{"compound": "Ta(NMe2)5 adsorbed on Si(111), with one H on each top Si atom", "system": "coverage 0.87 × 10¹⁴ cm⁻², molecular state", "method": "rev-vdW-DF2//r²SCAN+rVV10", "remark": "not checked against measurements", "binding energy to the surface (negative if bound) [eV]": -0.60}
{"compound": "CO on clean Al(111)", "system": "coverage 0.91 × 10¹⁴ cm⁻², molecular state", "method": "rev-vdW-DF2", "remark": "the same calculation in r2SCAN+rVV10 missed its lab check", "binding energy to the surface (negative if bound) [eV]": -0.50}
{"compound": "gaseous GaCl3(NMe3)", "system": "name: trichloro(trimethylamine)gallium", "method": "binary-encounter-Bethe (BEB) theory on Hartree-Fock orbitals with an ωB97M-V threshold", "remark": "not checked against measurements", "maximum total electron ionization cross section σ_max [Å²]": 21.2, "position of the maximum in the electron ionisation cross-section [eV]": 76}
{"compound": "free-standing ZrO2 slab (parent phase: monoclinic P21/c, orientation: (-111), cation layers: 5)", "system": "εxx = εyy = +3%, clean slab", "method": "r²SCAN+rVV10", "remark": "not checked against measurements", "mean d(M–O_2c) at the surface [angstrom]": 1.99, "mean QTAIM charge of surface O with 2 nearest-neighbour cations [e]": -1.21, "mean d(M–O_3c) at the surface [angstrom]": 2.20, "mean QTAIM charge of surface O with 3 nearest-neighbour cations [e]": -1.34, "mean d(M–O_4c) at the surface [angstrom]": 2.24, "mean QTAIM charge of surface O with 4 nearest-neighbour cations [e]": -1.36}
{"compound": "OH-terminated wz-CoO(0001), 5.7 bridge-bonded OH per nm², a model for cobalt's native oxide", "system": "reaction [C4H9S]* + Hf(NMe2)4 → NMe2* + [C4H9S]Hf(NMe2)3 (Hf(NMe2)4 = tetrakis(dimethylamido)hafnium) at a full inhibitor layer of butanethiol (bound by BuSH + OH* → C4H9S* + H2O; 5.7 per nm²), less one molecule per cell,, lateral cell area: 1.40 nm²", "method": "optB88-vdW//r²SCAN+rVV10", "remark": "not checked against measurements; from a constrained structure, not a true saddle; this method nearly closes the oxide's gap", "apparent activation energy relative to the separated reactants [eV]": 4.06, "Ea from the adsorbed state [eV]": 4.83}
{"compound": "Ge in place of one Ru atom 4.2 Å below the Ru/Si-terminated CsCl-type RuSi(110) surface", "method": "rev-vdW-DF2", "remark": "this method missed its lab check on pure metals", "substitution energy of Ge for Ru relative to bulk Ge and bulk Ru [eV]": 4.01}
{"compound": "reaction Rh(acac)(CO)2* → Rh(acac)(CO)* + CO* on Rh(111) precovered with 5.1 O per nm²", "system": "1.57 nm² cell, acac: acetylacetonate", "method": "harmonic transition-state theory on RPBE//rev-vdW-DF2", "remark": "may be too fast, as any rise to the separated fragments isn't counted", "log10 of the probability of reaction per impinging gas molecule at 300 °C, provided the layer does not block it": -11.7}
{"compound": "HfO2:Sn (Pca2₁, Sn on 18.8% of cation sites)", "system": "cell and ions relaxed to zero stress, single Hf26Sn6O64 SQS cell", "method": "PBEsol", "remark": "not checked against measurements", "direction-averaged optical permittivity": 5.14}
{"compound": "Si3N4/Al0.25Ga0.75N system (polar Al0.25Ga0.75N orientations)", "system": "N atom (bonded to 2 Al at 1.84 to 1.90 Å and 2 Ga at 1.95 to 2.00 Å; 1.8 Å from the defect's centre; 1.3 Å into the Al0.25Ga0.75N from the interface at the metal face (0001) of Al0.25Ga0.75N) at an Al dangling bond (backed by three N) (charge +1; 1.2 Å into the Al0.25Ga0.75N from the interface at the metal face (0001) of Al0.25Ga0.75N) in a stack", "method": "HSE06", "remark": "one small model of the interface", "IAO partial charge on N in the ground state [e]": -0.98}
{"compound": "pseudomorphic Pb on Mo(100)", "method": "PBEsol", "remark": "the same calculation in r2SCAN+rVV10 missed its lab check on wetting; the program warned about an electronic state", "average energy per atom to desorb the whole first monolayer as free atoms [eV]": 4.52}
{"compound": "gaseous BH(OtBu)", "system": "name: (tert-butoxo)hydridoboron", "method": "ωB97M-V//ωB97X-D3(BJ)", "remark": "not checked against measurements", "VIE [eV]": 7.33, "AIE [eV]": 5.63, "adiabatic electron affinity [eV]": 0.08, "vertical photodetachment energy of the anion [eV]": 0.41}
{"compound": "the reaction cyclo[C(CH2CH3)(SiH2)CHCHCHCH]* → cyclo[C(CH2CH3)(SiH)CHCHCHCH]* + H* on Si-terminated NiSi2(111)", "method": "RPBE//rev-vdW-DF2", "Ea from the adsorbed reactant [eV]": 0.35}
{"compound": "gaseous Ta(NEt)F3⁻", "system": "doublet, anion of: (ethylimido)trifluorotantalum", "method": "ωB97X-D3(BJ)", "r(Ta-N) [angstrom]": 1.801, "distance from the Ta centre to the nearest ligand F atom [angstrom]": 1.944, "longest centre–ligand distance r_max(Ta–F) [angstrom]": 1.983, "min ∠F-Ta-F [degrees]": 89, "largest ∠F–Ta–F [degrees]": 142, "smallest F–Ta–N bond angle [degrees]": 104}
{"compound": "intermediate in the aqueous cleavage of the Si-H bond of SiH(SiH3)2-H (a cluster model of silicon) by NH2O⁻", "system": "3 further explicit waters, etchant at 1 mol/L, associative path; at this point: adduct", "method": "ωB97M-V/SMD//B3LYP-D4", "WBI of the Si–H bond to the leaving group": 0.90, "intrinsic atomic orbital (IAO) charge on the Si center [e]": 0.37, "net atomic charge of the leaving H from IAO population analysis [e]": -0.17, "Wiberg bond index of the newly formed Si–O bond": 0.33}
{"compound": "cubic ruthenium aluminide", "space_group": "Pm-3m", "system": "substitutional Cr on the Ru site at the [001](110) unstable stacking fault", "method": "r²SCAN", "remark": "this method probably overstates the magnetism", "Q_Bader(Cr), site nearest the fault plane [e]": 0.31, "dNN(Cr), site closest to fault plane [angstrom]": 2.516, "Bader charge of Cr far from the fault [e]": 0.26, "Cr nearest-neighbour distance far from the fault plane [angstrom]": 2.658}
{"compound": "amorphous In-Ga-Zn oxide (In:Ga:Zn = 4:2:3)", "system": "O atom (bonded to 2 In and 2 Zn; 3.60 Å from the defect) at an O vacancy (charge 0; the missing O was bonded to 1 In, 1 Ga and 1 Zn; nearest metals Ga at 1.5 Å, In at 1.7 Å, Zn at 2.3 Å, In at 3.2 Å and Zn at 3.4 Å)", "method": "r²SCAN", "remark": "such values missed their lab check; a learned potential made the glass", "C_Q(¹⁷O) [MHz]": 2.50, "EFG asymmetry parameter η": 0.30}
{"compound": "the gas-phase oxidative addition Ir(C2H4)(acac) + SiH4 → IrH(C2H4)(SiH3)(acac)", "system": "acac: acetylacetonate", "method": "PBE0-D3(BJ)//ωB97X-D3(BJ)", "remark": "the same calculation in ωB97M-V missed its lab check on transition metals' reaction enthalpies", "enthalpy of reaction at 298 K [kJ mol⁻¹]": -239.7}
{"compound": "(2×2)-O_hcp/Ru(0001) at θ_O = 0.25", "system": "Zr atom (bonded to 4 Cl, and to O and Ru of the surface) of intact adsorbed ZrCl4, adsorbed at an areal density of 0.99/nm²", "method": "PBEsol ΔSCF on r²SCAN+rVV10 geometries", "remark": "not checked against measurements; less sure for a transition metal in a compound", "Zr 3d5/2 chemical shift from zirconium bonded to 4 Cl in the free ZrCl4 molecule, vacuum-referenced by adding the adsorbate-free surface's work function [eV]": -3.01}
{"compound": "wurtzite aluminum nitride", "system": "(S_N + N_i) complex, charge 0, atom: Al with 4 N at 1.86 to 2.31 Å and 1 S at 2.14 Å, 2.1 Å from the defect", "method": "r²SCAN ΔSCF", "remark": "such values missed their lab check, which had only other elements", "ΔEB(Al 2p) relative to the perfect crystal [eV]": 0.17, "initial-state contribution to the Al 2p core-level shift relative to the perfect crystal [eV]": 0.33, "core-hole screening component of the aluminum 2p XPS chemical shift vs. the defect-free crystal [eV]": -0.16}
{"compound": "monoclinic hafnia", "system": "C_O center, O_3c site, defect charge +4, C relaxed to an interstitial-like position next to the vacated site, n_def = 1×10²⁰ cm⁻³, without scattering by free carriers", "method": "HSE06 (partly with r²SCAN force constants) + T-matrix and Boltzmann transport", "remark": "the same calculation in r2SCAN missed its lab check on dopants that give free carriers; the defect's scattering is probably a little low; the host's anharmonic force constants fit less well than usual", "⟨τph-def⁻¹⟩ at 1.5 THz (IFC perturbation only) [ns⁻¹]": 17, "⟨τph-def⁻¹⟩ at 2 THz (IFC perturbation only) [ns⁻¹]": 61, "⟨τph-def⁻¹⟩ at 3 THz (IFC perturbation only) [ns⁻¹]": 120, "⟨τph-def⁻¹⟩ at 4 THz (IFC perturbation only) [ns⁻¹]": 130, "⟨τph-def⁻¹⟩ at 6 THz (IFC perturbation only) [ns⁻¹]": 160, "⟨τph-def⁻¹⟩ at 8 THz (IFC perturbation only) [ns⁻¹]": 170}
{"compound": "the aqueous cleavage of the Ge-O bond of Ge(OH)3-OSiH3 (a cluster model of SiGe's oxide) by HF", "system": "3 further explicit waters, etchant at 1 mol/L, associative path", "method": "ωB97M-V/SMD//B3LYP-D4", "remark": "this method missed its lab check", "gas-phase electronic contribution to ΔG‡ at 25 °C [kJ mol⁻¹]": -42.3, "continuum solvation contribution to ΔG‡ at 25 °C [kJ mol⁻¹]": 12.9, "zero-point energy contribution to the Gibbs free energy of activation at 25 °C [kJ mol⁻¹]": 6.6, "thermal enthalpy contribution to the Gibbs free energy of activation at 25 °C [kJ mol⁻¹]": -3.3, "contribution of the entropy of activation to ΔG‡ at 25 °C (−TΔS‡) [kJ mol⁻¹]": 60.7}
{"compound": "N on O's site in amorphous In-Ga oxide (In:Ga = 3:1)", "system": "at an O site originally bonded to Ga at 1.97 Å, In at 2.12 Å, In at 2.19 Å, In at 2.32 Å, Fermi level at the conduction band minimum, against ½N2 and ½O2", "method": "HSE06", "remark": "a learned potential made the glass; not checked against measurements, and a related check on crystals missed; one site in one model", "E^f (q = +1) [eV]": 5.28, "E^f (q = -1) [eV]": 4.64}
{"compound": "O atom transfer from adsorbed CO2 to the Si-terminated Mo3Si(110) surface, leaving CO*", "method": "RPBE//rev-vdW-DF2", "remark": "not checked against measurements", "ΔrE for separately adsorbed species [eV]": -1.26}
{"compound": "orthorhombic LuAu3", "space_group": "Pmmn", "system": "geometry optimized at the r²SCAN level, axis convention a < c < b", "method": "LAK + Boltzmann transport with a constant mean free path", "remark": "not checked against measurements", "[ρ(B) − ρ(0)]/ρ(0) (orbital, B ⊥ J, mean of three axes, Bλ = 100 T nm) [%]": 2.6, "[ρ(B) − ρ(0)]/ρ(0) (orbital, B ⊥ J, mean of three axes, Bλ = 1000 T nm) [%]": 63, "longitudinal Lorentz-force magnetoresistance Δρ/ρ0 (three-axis mean, B × mean free path = 100 T nm) [%]": 1.1, "longitudinal Lorentz-force magnetoresistance Δρ/ρ0 (three-axis mean, B × mean free path = 1000 T nm) [%]": 17}